Q: What does r2SCAN+rVV10 give for the reaction [C4H9S]* + Si2Cl6 → Cl* + [C4H9S]Si(SiCl3)Cl2 at a full inhibitor layer of butanethiol (bound by BuSH → C4H9S* + ½ H2; 5.6 per nm²), less one molecule per cell, on pristine TiN(100) (simulation cell cross-section 1.78 nm²) (remark: the reference layer relaxed to a lower form)?
A: The Bader charge of the reacting Ti atom at the transition state is 1.89 e, the Bader charge of the reacting S atom at the transition state is -0.54 e, the Bader charge of the reacting Si atom at the transition state is 2.06 e and the Bader charge of the reacting Cl atom at the transition state is -0.77 e.